When monoclinic Ir5La8Sr (C2/m) is calculated with r2SCAN, the elastic constant (C11) is 58.7 GPa, the elastic constant (C12) is 31.1 GPa, the elastic constant (C13) is 28.1 GPa, the elastic constant (C22) is 74.9 GPa, the elastic constant (C23) is 29.1 GPa and the elastic constant (C33) is 52.8 GPa.